First-principles data

PBEsol run on single Co adatom at a close-packed step on the Ir(100) surface (remark: the same calculation in r2SCAN+rVV10 missed its lab check on metal adatoms) finished: adatom binding energy at the foot of the step, relative to the free atom (negative if bound) = -5.906 eV
RPBE run on single Hf adatom at a close-packed step on the Rh(100) surface (remark: the same calculation in r2SCAN+rVV10 missed its lab check on metal adatoms) finished: adatom binding energy at the foot of the step, relative to the free atom (negative if bound) = -7.970 eV
RPBE run on one Mn adatom at the A step of Re(0001), the step with a square microfacet (remark: the same calculation in r2SCAN+rVV10 missed its lab check on metal adatoms; functionals disagree on its spin) finished: adatom binding energy at the foot of the step, relative to the free atom (negative if bound) = -3.625 eV